Compound & Space group & Case & Functional & Remark & Conduction-band effective mass [m₀] \\
\hline
CB4Cl6O & R3m & +1.5% shear strain between [0001] and [11-20] & rMS-RPBEl & doubtful: the result may have an error that comes from the set-up or the analysis & 3.47 \\
AlHO5S & C2/c, no. 15 & - & PBEsol+D3(BJ) & - & 0.50 \\
HgAl4As4S & R3m & - & HLE16 & - & 0.16 \\
Cd5Pb2S6Se & R3m, no. 160 & - & DFT-LDA & - & 1.00 \\
AgYS2 & Amm2 & - & DFT (r2SCAN) & - & 0.54 \\
B2GaLuO6 & R-3, no. 148 & - & TASK & - & 0.71 \\
O2TeY2 & I4/mmm, no. 139 & +2% biaxial strain parallel to (110) & EV93 & doubtful & 1.63 \\
KS2Sc & P6_3/mmc, no. 194 & - & mTASK & - & 0.89 \\
La4Ti3O12 & R-3 & +0.8% biaxial strain in the (0001) plane & DFT (PBEsol) & doubtful & 1.58 \\
Hf2S5SeTi & Cm, no. 8 & - & r2SCAN+rVV10 & doubtful & 0.62 \\
C13H16Ru & P212121 & at 8 GPa & vdW-DF-cx & - & 4.24 \\
BiCdI & P2_1/m, no. 11 & - & r2SCAN+D3(BJ) & - & 0.19 \\